Calculated properties

| Formula | System | Theory | Remark | BDE(0 K) [eV] |
|---|---|---|---|---|
| gas-phase dissociation Fe(C6H6)(C4H6) → Fe(C6H6) + 1,3-C4H6 | ligand: butadiene | r²SCAN-D4//ωB97X-D3(BJ) | not checked against measurements; the double hybrid and the other functionals disagree | 2.73 |